First-principles data

With r²SCAN, we obtain for an In atom (bonded to 5 O; 3.95 Å from the defect) at an O vacancy with one H 6.8 Å away (charge +1; as H on metal; the missing O was bonded to 2 In, 1 Ga and 1 Zn; the metals nearest to the vacant site are Zn at 1.9 Å, In at 1.9 Å, Ga at 2.3 Å, In at 2.5 Å and In at 3.4 Å) in amorphous In-Ga-Zn-O (In:Ga:Zn = 3:2:1) (remark: not checked against measurements; a learned potential made the glass; includes a lasting rearrangement of the glass; without the cell's charged background, about 0.2 eV higher per unit of positive charge; with the core hole its sign may differ) an initial-state In 1s core-level shift (CLS) from the mean In binding energy in the defect-free film of -0.16 eV and an In 1s binding energy shift without final-state effects, relative to the same atom in the absence of the defect of 0.07 eV.